formula	symmetry	case	theory	remark	computed smallest direct gap [eV]
LiCaSb	Pnma	(001) surface, 12.3 Å film	HSE12	-	1.434
Li$_2$BaSiTe$_4$	I-42m	(100) face, t$_{film}$ = 11.2 Å	HSEsol	-	1.940
Sr$_2$CdO$_3$	Immm	-	sX-LDA	-	3.335
MgCu2SiSSe3	Cm	(010) surface, 7.9 Å film	HSE06 hybrid DFT	-	2.756
CdSbI	P2$_1$/m	sheet, 1L	HSE06+D3(BJ)	-	1.005
VN	I4$_1$md	(110) face, t$_{film}$ = 4.7 Å	DFT-LDA	doubtful: the gap is so narrow that the bands may be crossed or inverted	0.228
NaAgF2	C2/m	(100) surface, 10.9 Å film	HSEsol	-	3.926
K2Pd3Te4	Fmmm	(001) surface, 20.2 Å film	HSEsol	-	1.178